{"formula": "(101)-oriented α-cristobalite SiO₂ with a single-silanol surface concentration of 4.9 × 10¹⁴ cm⁻²", "case": "C atom (in C4H12NSi; bonded to N and 3 C) of the adsorbed product of the step O-H* + SiH2(NHtBu)2 → O-SiH2(NHtBu)* + tBuNH2, adsorbate coverage of 0.61 per nm²", "xc": "r2SCAN ΔSCF on r2SCAN+rVV10 geometries", "remark": "not checked against measurements; the product may have lower forms", "core-level C 1s binding-energy shift (relative to C bonded to N and 3 C in gaseous SiH2(NHtBu)2) [eV]": 0.29, "initial-state part of the C 1s shift (relative to C bonded to N and 3 C in gaseous SiH2(NHtBu)2) [eV]": 0.78, "final-state (screening) part of the C 1s shift (relative to C bonded to N and 3 C in gaseous SiH2(NHtBu)2) [eV]": -0.49}
{"formula": "O(2×2)/Ru(0001) surface with hcp-site O at 1/4 ML coverage", "case": "C atom (in C8H13Pt; bonded to H, 2 C and Pt; one of 4 alike) of the adsorbed product of the step Pt(MeCp)Me3 → Pt(MeCp)Me2* + Me*, adsorbate coverage of 0.99 per nm²", "xc": "r2SCAN ΔSCF on r2SCAN+rVV10 geometries", "remark": "not checked against measurements; the product may have lower forms", "core-level C 1s binding-energy shift (relative to C bonded to H, 2 C and Pt in gaseous Pt(MeCp)Me3, 1.43, 1.43 and 2.33 Å from its heavy neighbours, after adding the adsorbate-free surface's work function) [eV]": -0.35, "initial-state part of the C 1s shift (relative to C bonded to H, 2 C and Pt in gaseous Pt(MeCp)Me3, 1.43, 1.43 and 2.33 Å from its heavy neighbours, after adding the adsorbate-free surface's work function) [eV]": 1.70, "final-state (screening) part of the C 1s shift (relative to C bonded to H, 2 C and Pt in gaseous Pt(MeCp)Me3, 1.43, 1.43 and 2.33 Å from its heavy neighbours, after adding the adsorbate-free surface's work function) [eV]": -2.05}
{"formula": "surface-hydroxylated m-HfO₂(1̄11) (2.3 OH_t and 2.3 OH_br per nm²)", "case": "C atom (bonded to H and 2 C) of intact adsorbed hexafluoroacetylacetone (enol), adsorbate coverage of 0.76 per nm²", "xc": "PBEsol ΔSCF on r2SCAN+rVV10 geometries", "remark": "not checked against measurements; at best metastable, as a reacted form is lower; a bond of the surface opens", "core-level C 1s binding-energy shift (relative to C bonded to H and 2 C in gaseous Hhfac) [eV]": -2.13}